With DD-PBE0 on HSE06 geometries, we obtain for the zirconium–titanium complex (Zr_Hf–Ti_Hf) in monoclinic HfO2 (charge -1, spin 1/2, about C1 symmetry, nucleus: Ti with 7 O at 2.03 to 2.32 Å, part of the defect and with the most spin) (remark: transition-metal guests' couplings missed their lab check; the orbital term is left out, and may be large) an axial ⁴⁷Ti hyperfine coupling b (A∥ = a + 2b) of 16.9 MHz.
Calculations on a titanium dopant on a magnesium site (Ti_Mg) in rock-salt MgO (charge +1, spin 1/2, about D4h symmetry, nucleus: Ti with 6 O at 2.01 to 2.09 Å, part of the defect and with the most spin) with r2SCAN on HSE06 geometries (remark: transition-metal guests' couplings missed their lab check; the orbital term is left out, and may be large; in a test radical the isotropic part was over 25% off the all-electron value) yield an axial ⁴⁷Ti hyperfine coupling b (A∥ = a + 2b) of 16.4 MHz.